Au2BiSr2 [Immm], Mössbauer signal from 197Au nuclei by r²SCAN+rVV10 => quadrupole splitting (Au) 3.84 mm/s, field gradient Vzz (Au) 34.8 ×10²¹ V/m², field gradient's asymmetry (Au) 0.49
Ag5Au2Ba4 [P2/m], Mössbauer signal from 197Au nuclei by DFT-r2SCAN => quadrupole splitting (Au) 2.79 mm/s, field gradient Vzz (Au) 26.1 ×10²¹ V/m², field gradient's asymmetry (Au) 0.20